Simulation summary

HfO2 (hafnium dioxide) [Pca21], Si on the Hf site paired with Si on the Hf site (Si_Hf–Si_Hf), charge -1, spin 1/2, about C1 symmetry, nucleus: O with 1 Si at 1.65 Å and 2 Hf at 2.19 to 2.21 Å, 1.65 Å from the atom with the most spin by PBEsol on HSE06 geometries (remark: this charge is never the stable one; the electron may be partly the host's own) → ¹⁷O isotropic hyperfine coupling constant -69.3 MHz, electron–nuclear dipolar coupling constant T for ¹⁷O (A∥ = A_iso + 2T) -11.5 MHz, ¹⁷O quadrupole coupling constant 3.03 MHz, spin density integrated over the atom's Voronoi cell 0.073 electrons
baddeleyite (zirconium oxide), Tc on the Zr site (Tc_Zr), charge 0, spin 3/2, about C1 symmetry, nucleus: O with 3 Zr at 2.08 to 2.16 Å, 2.77 Å from the atom with the most spin by HSE → ¹⁷O isotropic hyperfine coupling constant -5.99 MHz, electron–nuclear dipolar coupling constant T for ¹⁷O (A∥ = A_iso + 2T) -1.72 MHz, ¹⁷O quadrupole coupling constant 1.70 MHz, asymmetry parameter of the electric-field-gradient (EFG) tensor 0.39, spin density integrated over the atom's Voronoi cell 0.033 electrons, net s-electron spin within the atom's projector augmented-wave sphere 0.002 electrons
corundum (aluminium oxide), Ga on the Al site paired with a vacancy on the O sublattice (Ga_Al–V_O), charge -1, spin 1/2, about C1 symmetry, nucleus: O with 3 Al at 1.82 to 1.91 Å and 1 Ga at 2.18 Å, 2.18 Å from the atom with the most spin by PBEsol on HSE06 geometries → ¹⁷O isotropic hyperfine coupling constant -45.7 MHz, electron–nuclear dipolar coupling constant T for ¹⁷O (A∥ = A_iso + 2T) -3.83 MHz, ¹⁷O quadrupole coupling constant 1.76 MHz, spin density integrated over the atom's Voronoi cell 0.031 electrons
HfZrO4 (hafnium zirconate) [Pc], Mn on the Hf site (Mn_Hf), polar orthorhombic phase, Hf and Zr in alternate (001) planes, charge +1, spin 2, about C1 symmetry, nucleus: O with 1 Mn at 1.90 Å, 1 Hf at 2.10 Å and 1 Zr at 2.26 Å, 1.9 Å from the atom with the most spin by DD-PBE0 on HSE06 geometries (remark: a state with opposed spins is lower; the ground state is unsure) → ¹⁷O isotropic hyperfine coupling constant -5.93 MHz, electron–nuclear dipolar coupling constant T for ¹⁷O (A∥ = A_iso + 2T) -9.00 MHz, ¹⁷O quadrupole coupling constant -3.52 MHz, spin density integrated over the atom's Voronoi cell 0.177 electrons